DFT results

NbSi2 in P6222, Pt on Si's site; LAK + defect scattering theory (remark: not checked against measurements); direction-averaged residual resistivity per atomic percent in the dilute limit 68.3 μΩ cm per at.%